First-principles data

formula, system, method, remark, E(substitutional Mg) − E(most stable Mg state there) [eV], energy difference between the substitutional Mg–vacancy pair on Cu sites and the most stable state of Mg there [eV]
Mg diffusion along the coincidence interface of Cu(111) with bcc Ta(110), "matched at 14:10 surface cells, rotated by 10.2°, Ta strained by 3.1% and -2.7%", r2SCAN, this method missed its lab check; an idealized interface, 0.00, 0.37